## FePd4In (C2/m)
DFT (r2SCAN) results
remark: metallic, and in good metals electrons carry most of the heat
B/G: 3.98
speed of sound (longitudinal): 4.48 km s⁻¹
shear wave velocity: 1.94 km s⁻¹
mean sound velocity v_m: 2.20 km s⁻¹
Debye temperature T_D: 263 K
κ_ph,min: 0.75 W m-1 K-1

## SrIr2Zn3 (Cmcm)
DFT (r2SCAN) results
remark: metallic, and in good metals electrons carry most of the heat
B/G: 3.16
speed of sound (longitudinal): 3.82 km s⁻¹
shear wave velocity: 1.80 km s⁻¹
mean sound velocity v_m: 2.03 km s⁻¹
Debye temperature T_D: 228 K
κ_ph,min: 0.59 W m-1 K-1